Computed values

CsLa2O4Rb(11-20) surface in P-6m2, 9.3-Å-thick slab by r2SCAN+D4 → valence band maximum below the vacuum level 2.71 eV